First-principles data

According to scalar-relativistic CCSD(T), an isolated Nb⁰–I⁰ atom pair (lowest-lying state found, measured from the free-atom dissociation limit) (remark: not checked against measurements) has an interaction potential at an internuclear distance of 2.4 Å of -3.007 eV.

According to r2SCAN+rVV10, rs-AlN with 25 cation% Mg and 12.5 cation% Ta (fully relaxed Al30Mg12Ta6N48 supercell, one special quasi-random structure) has a cell volume per cation of 18.12 Å^3.

According to harmonic transition-state theory on r2SCAN+rVV10//rev-vdW-DF2, decomposition of surface-bound Ru(CH3C(CH)CHC(CH2)CH3) to adsorbed Ru and adsorbed CH3C(CH)CHC(CH2)CH3 on ruthenium (10-15) (remark: the same calculation in rev-vdW-DF2 missed its lab check on barriers; the barrier may be far too high, as the path may not begin at the reactant's lowest pose) has a 200 °C forward rate constant, log10(k/s⁻¹) of -2.6, a 300 °C forward rate constant, log10(k/s⁻¹) of 0.2, a 400 °C forward rate constant, log10(k/s⁻¹) of 2.2 and a log10 of the reverse rate constant in s⁻¹ at 300 °C, per site at unit coverages of 4.4.

According to r2SCAN, a freestanding 1.78 nm thick membrane with (110) surface orientation, made of molybdenum in Im-3m (8 atomic layers thick, top surface covered by an ordered hydrogen overlayer at 7.1 atoms nm⁻², T = 300 K, current ∥ [1-1-1], from atomic-sphere projections) has a fraction of the ballistic conductance carried by layer 6 from the top of 10.8 %, a fraction of the ballistic conductance carried by layer 7 from the top of 10.1 % and a fraction of the ballistic conductance carried by layer 8 from the top of 19.3 %.